optB86b-vdW on r²SCAN geometries gives Ga on Nb's site in Nb2N (P-31m) (remark: not checked against measurements) a solution energy of Ga relative to bulk Ga and bulk Nb of 2.28 eV. rev-vdW-DF2 on r²SCAN+rVV10 geometries predicts that one H2 molecule in ZrSiO4 in the amorphous state (at one cell's lowest site, centred 2.33 Å from the nearest atom of the undisturbed glass, closest contact H to O 2.07 Å) (remark: not checked against measurements; a learned potential made the glass) has a binding energy of the dissolved species in the host (free gas as zero, negative if bound) of 0.02 eV.